Calculated properties

compound	space group	system	theory	remark	result
non-crystalline Si<sub>3</sub>N<sub>4</sub> with 4.3 surface NH<sub>2</sub> and 4.3 surface NH per square nanometer	-	bis(ethylcyclopentadienyl)ruthenium adsorbed on a full inhibitor layer of butylamine (bound by BuNH2 → C4H11N*; 1.7 per nm²), less one molecule per cell,, cell footprint 1.16 nm²	r²SCAN+rVV10	not checked against measurements; one patch of a glass that a learned potential made; the slab has a lower form	adsorption energy of the intact molecule, negative when bound -1.05 eV
C<sub>2</sub>F<sub>5</sub>⁺ + FCO + 2e⁻ channel in electron ionization of gas-phase C<sub>2</sub>F<sub>5</sub>COF	-	parent molecule: pentafluoropropionyl fluoride	PBE0-D3(BJ)//ωB97X-D3(BJ)	-	thermodynamic energy threshold E<sub>thr</sub> at 0 K 12.83 eV
α-cristobalite SiO2(101) with 4.9 single silanols per nm²	-	Hf atom (in Cl2HHfS; bonded to 2 Cl and S, and to 2 O of the surface) of the adsorbed product of the step O-HfCl3* + H2S → O-HfCl2(SH)* + HCl (earlier: HfCl4 binds at O-H and loses Cl as HCl), coverage 0.61 per nm²	r²SCAN ΔSCF on r²SCAN+rVV10 geometries	not checked against measurements; the product may have lower forms; less sure for a transition metal in a compound	Hf 4f7/2 core-level shift with respect to Hf bound to 4 Cl atoms in gaseous HfCl<sub>4</sub> -1.29 eV; Hf 4f7/2 initial-state shift vs. Hf bound to 4 Cl in HfCl<sub>4</sub>(g) -0.61 eV; final-state term of ΔBE(Hf 4f7/2) vs. gas-phase HfCl<sub>4</sub> (reference Hf bonded to 4 Cl) -0.68 eV
amorphous phosphosilicate with a 1:8 phosphorus-to-silicon atom ratio (represented by Si<sub>32</sub>P<sub>4</sub>O<sub>74</sub>)	-	one CH4 molecule, guest stationary in the most stable position of one cell, its centre 3.19 Å from the nearest atom of the empty glass, nearest guest–host pair H–O at 2.63 Å	r²SCAN+rVV10	the glass is a bond-switching model	maximum guest harmonic frequency in the frozen-host approximation 3140 1/cm; 2nd highest harmonic frequency from the guest-only partial Hessian 3130 1/cm; 3rd highest harmonic eigenfrequency of the guest with the glass immobilised 3120 1/cm; 4th highest harmonic frequency of the guest (host atoms fixed) 3010 1/cm; 5th highest harmonic frequency of the guest (host atoms fixed) 1540 1/cm; 6th highest harmonic frequency of the guest (host atoms fixed) 1540 1/cm
clean Rh(111)	-	C atom (bonded to 3 H and C) of intact adsorbed EtOH, 1.01 nm⁻² coverage	PBEsol ΔSCF on r²SCAN+rVV10 geometries	-	Fermi-referenced C 1s XPS binding energy calibrated to a single measured peak 284.40 eV
gas-phase reaction Ir(hfac)(CO)2 + NH3 → Ir(NH2)(CO)2 + Hhfac	-	hfac: hexafluoroacetylacetonato	PBE0-D3(BJ)	not checked against measurements	molar enthalpy of reaction, Δ_rH_m, at 298 K 128.1 kJ/mol; ΔS<sub>rxn</sub> at 298 K and 1 bar 50 J/(mol K)
Σ5 (310)[001] symmetric tilt coincidence-site-lattice boundary in CsCl-type IrAl with Cl occupying the Ir site	-	Γ = 1/0.85 atoms/nm²	PBEsol	not checked against measurements	solute-induced change in the work of separation per solute atom in the Rice-Wang model, lowest-energy site on either fracture surface (negative = embrittling) -3.43 eV
TiSi (titanium monosilicide)	Pnma, orthorhombic	-	r²SCAN	-	cell parameter a 6.513 Å; b-axis lattice constant 3.634 Å; unit-cell edge length c 4.994 Å
hydroxylated m-ZrO<sub>2</sub>(-111) slab carrying 4.5 bridging OH per nm²	-	reaction O-H* + HfCl4 → O-HfCl3* + HCl at a full inhibitor layer of butanethiol (bound by BuSH + OH* → C4H9S* + H2O; 3.0 per nm²), cell footprint 1.33 nm²	optB88-vdW//r²SCAN+rVV10	not checked against measurements	overall energy change of reaction from isolated reactants to isolated products -0.87 eV
adsorbed NH on the Al-terminated (001) surface of θ-CuAl<sub>2</sub>	-	1.46 nm² of surface per periodic cell	optB88-vdW//rev-vdW-DF2	not checked against measurements; the surface itself rearranges; lies above a mixture of thinner and denser layers in rev-vdW-DF2	adlayer formation energy per adsorbate at 6.8/nm², with gaseous NH<sub>3</sub> and H<sub>2</sub> as reference states -1.44 eV
amorphous In-Ga-Zn-O (In:Ga:Zn = 1:1:4)	-	O atom (bonded to 4 Zn; 3.55 Å from the defect) at an O vacancy holding one H (charge -1; as H on metal; the missing O was bonded to 1 Ga and 2 Zn; nearest metals Zn at 1.6 Å, Zn at 1.7 Å, Zn at 2.1 Å, Zn at 2.2 Å and Zn at 3.3 Å)	r²SCAN	not checked against measurements; a learned potential made the glass; it may ionize in a larger cell; metals trap two of the electrons, and in HSE06 such forms are almost never as stable as charge +1; includes a lasting rearrangement of the glass; without the cell's charged background, about 0.2 eV higher per unit of positive charge; with the core hole its sign may differ	initial-state O 1s core-level binding energy shift relative to the O average in the defect-free film -0.48 eV; defect-induced initial-state shift in the O 1s binding energy of the same atom -0.02 eV
t-phase Hf<sub>0.5</sub>Zr<sub>0.5</sub>O<sub>2</sub> (space group P42/nmc) with 6.25 cation% Ge and 6.25 cation% Ti	-	zero stress, one Hf<sub>14</sub>Zr<sub>14</sub>Ge<sub>2</sub>Ti<sub>2</sub>O<sub>64</sub> special quasirandom structure (SQS)	r²SCAN+rVV10	the cell is held, and may deform if free	effective IR-active phonon frequency 200 1/cm
H loss from cyclo[C(CC)CCC(CH<sub>2</sub>)CHCH]* to the surface, giving cyclo[C(CC)CCC(CH)CHCH]* + H*, on Ru(10-15)	-	-	harmonic transition-state theory on rev-vdW-DF2	this method missed its lab check on barriers	log10 of the rate constant of the forward reaction in s⁻¹ at 200 °C 6.0; log10 of the rate constant of the forward reaction in s⁻¹ at 300 °C 7.2; log10 of the rate constant of the forward reaction in s⁻¹ at 400 °C 8.1; log₁₀(k_−1/s⁻¹), reverse step, per site with θ = 1 for each reacting adsorbate, T = 300 °C 8.2
H-terminated Si(111) (one H per top Si atom) with 2.6 H per nm² replaced by Cl	-	reaction H(surface) + 1/2 Cl2(g) → Cl(surface) + 1/2 H2(g), simulation cell with a 1.15 nm² cross-section parallel to the surface	RPBE//r²SCAN+rVV10	r2SCAN+rVV10 missed its lab check on metals	mean differential reaction energy over the range from zero to this coverage -1.54 eV
ordered Sc<sub>0.125</sub>Al<sub>0.875</sub>N	Cm, monoclinic	W-for-Sc substitution, chemically ordered alloy	HSE06	-	PL FWHM (300 K, electron capture, initial charge +2) 0.65 eV
the aqueous cleavage of the Si-O bond of Si(CH3)(OH)2-OSiH3 (a cluster model of a low-k organosilicate) by HCl	-	3 further explicit waters, etchant at 1 mol/L, its parts already together, associative path	ωB97M-V/C-PCM//B3LYP-D4	this method missed its lab check; the change with temperature is unreliable	log10 of the pseudo-first-order Eyring rate constant per bond in s⁻¹ at 80 °C and 1 mol/L preassociated etchant -0.6
second transition state in the aqueous cleavage of the Si-H bond of SiH(SiH3)2-H (a cluster model of silicon) by NH2O⁻	-	3 further explicit waters, etchant at 1 mol/L, associative path; at this point: Si-H breaks and H transfer	ωB97M-V/SMD//B3LYP-D4	-	Si-H WBO (bond to leaving group) 0.14; IAO charge on the central Si atom 0.60 e; partial charge on the leaving hydrogen from intrinsic atomic orbital analysis -0.26 e
clean Mo(110)	-	reaction Mo(CO)6 → Mo(CO)5* + CO* at a full inhibitor layer of HCOOH (bound by HCOOH → CHO2* + ½ H2; 7.2 per nm²), less one molecule per cell,, cell footprint 1.54 nm²	r²SCAN+rVV10	not checked against measurements; the inhibitors move aside, over an unknown barrier; the top may be a constrained point on the way into the layer	transition-state energy relative to the separated reactants 0.82 eV; inhibitor-induced shift in transition-state energy (inhibited minus uninhibited surface, each at its best site) 6.14 eV
polar orthorhombic (Pca21) Hf0.5Zr0.5O2 with C on 3.12% of the cation sites	-	stress-free, one quasi-random Zr16Hf15CO64 cell, uniform polarization reversal with oxygen crossing the cation planes, through Pbcm	r²SCAN+rVV10	not checked against measurements	switching barrier E<sub>b</sub> 206.0 meV per formula unit; relative energy of the reversed state (initial state = 0, dopants not redistributed) 0.4 meV per formula unit; P<sub>s</sub> along c (ΔP/2) 69.6 μC cm⁻²
gas-phase silyl-transfer TS leading from the reactants TaBr<sub>5</sub> and SiHCl<sub>3</sub> to the products Ta(SiCl<sub>3</sub>)Br<sub>4</sub> and HBr	-	on the singlet potential energy surface	ωB97X-D3(BJ)	-	abs(ν<sub>imag</sub>) 79 1/cm; Ta–Cl distance for the extra bond between the two reactants 3.01 Å; Ta-Cl Mayer bond order (extra bond between the reactants) 0.24; Hirshfeld group charge Q of the atoms originating from the first reactant 0.00 e
short-circuited SrRuO<sub>3</sub>/PbTiO<sub>3</sub>/SrRuO<sub>3</sub> (001) capacitor with a tetragonal P4mm film and RuO<sub>2</sub>-terminated electrodes	-	abrupt interfaces, cubic perovskite SrRuO<sub>3</sub> strained to match a single-domain, PbO-terminated film of 17 cation planes, biaxial film strain -1%	r²SCAN+rVV10	not checked against measurements; sensitive to spin; carriers spilled into the film in r2SCAN+rVV10, so barriers and fields reflect a pinned band edge, not the interface	E<sub>z</sub> in the film (+z along the out-of-plane polarization) -4.6 MV/cm
loss of O⁻ from OsO<sub>2</sub>F<sub>2</sub> on gas-phase electron attachment to leave neutral OsOF<sub>2</sub>	-	-	PBE0-D3(BJ)//ωB97X-D3(BJ)	not checked against measurements	thermodynamic energy threshold E<sub>thr</sub> at 0 K 3.28 eV
interstitial H in a non-crystalline In-Ga-Zn mixed oxide (In:Ga:Zn = 3:2:1 by moles of metal)	-	average, 7 sites, each with 1 In + 1 Zn around it	HSE06	a learned potential made the glass; not checked against measurements; in r2SCAN it would probably ionise first at some sites	smallest activation energy for an elementary H jump between metal cations, charge state -1 0.79 eV
gas-phase ion-pair formation e⁻ + InMe2(PH3) → InMe2⁻ + PH3⁺ + e⁻	-	-	CCSD(T)//ωB97X-D3(BJ)	not checked against measurements	thermodynamic energy threshold E<sub>thr</sub> at 0 K 8.72 eV
clean Ir(111)	-	O atom (bonded to S, and to Ir of the surface) of intact adsorbed SO2, 0.98 nm⁻² coverage	r²SCAN on r²SCAN+rVV10 geometries	-	Bader atomic charge q(O) in the electronic ground state -1.13 e; Bader atomic charge q(O) in the core-hole final state, hole charge counted -0.75 e; extra electrons in the adsorbate's Bader volumes with the core hole relative to the ground state (overestimate of charge transfer) 0.78
the reaction CH3C(CH2)NH2* → CH2C(CH2)NH2* + H* on Mo/N-terminated β-Mo2N(001)	-	-	RPBE//rev-vdW-DF2	-	activation barrier relative to the adsorbed reactant 0.60 eV; E<sub>a</sub>,app (from the gas-phase reactant) -0.14 eV
cyclo[C(CH<sub>2</sub>CH<sub>3</sub>)(SiH<sub>2</sub>)CHCHCHCH] adsorbate on CsCl-type RuSi(110), Ru/Si-terminated	-	-	r²SCAN+rVV10//rev-vdW-DF2	the same calculation in rev-vdW-DF2 missed its lab check	formation energy E<sub>f</sub> with respect to gaseous CH<sub>4</sub>, SiH<sub>4</sub> and H<sub>2</sub> 5.69 eV
pristine (100) surface of TiN	-	dicarbonyl(methylcyclopentadienyl)(nitrosyl)molybdenum adsorbed, 1.16 nm² slab cell, gas phase at 10 Pa	transition-state theory on r²SCAN+rVV10	not checked against measurements	log10 θ<sub>mol</sub>,eq (fractional, non-reactive) at 250 °C 0.0
polar o-ZrO<sub>2</sub> with 6.25% of the cations replaced by Gd and 1.56% of the O sites left vacant as compensation	-	σ = 0, Zr<sub>30</sub>Gd<sub>2</sub>O<sub>63</sub> SQS (one configuration), monodomain, direction 1 = longest axis, direction 3 = +P defined from the fluorite structure	HSE06	not checked against measurements	piezoelectric coefficient e<sub>33</sub> -0.86 C/m²; piezoelectric coefficient e<sub>31</sub> -1.10 C/m²; piezoelectric coefficient e<sub>32</sub> -1.47 C/m²; piezoelectric coefficient e<sub>15</sub> -0.10 C/m²; piezoelectric coefficient e<sub>24</sub> 0.76 C/m²
gas-phase electron-impact dissociative ionization e + TaCl<sub>4</sub>(OAc) → TaCl<sub>3</sub>(OAc)⁺ + Cl + 2e	-	-	PBE0-D3(BJ)//ωB97X-D3(BJ)	not checked against measurements	thermodynamic energy threshold E<sub>thr</sub> at 0 K 10.52 eV
3R-moly disulfide	-	N interstitial, using elemental reference phases for the atomic chemical potentials	HSE06	a lower state may be missing; not checked against measurements	defect formation enthalpy with the Fermi energy at midgap 3.20 eV; lowest-formation-energy charge state at midgap -1 e; energy of formation for net charge 0 with the electron chemical potential at the VBM 3.24 eV; energy of formation for net charge -1 with the electron chemical potential at the VBM 3.86 eV
amorphous In-Ga-Zn-O (In:Ga:Zn = 2:1:2)	-	O atom (neighbours Ga at 1.87 Å (which has 4 O), Zn at 1.94 Å (4 O), Zn at 2.06 Å (4 O), Zn at 2.09 Å (4 O)), defect-free quenched model 4 in its rearranged, lower-energy state, convolved with a 1 eV broadening function, energy axis calibrated on the observed ZnO peak	r²SCAN with a full core hole	such values missed their lab check; a learned potential made the glass	O K-edge absorption onset at a cross section of 0.25 Mb 532.73 eV; absorption-weighted mean photon energy ⟨E⟩ at the O K edge from 528 to 548 eV 538.50 eV; photon energy of the 1st of 2 absorption maxima at the oxygen K edge 535.2 eV; energy of the 2nd of 2 peaks in the O K-edge XANES 542.2 eV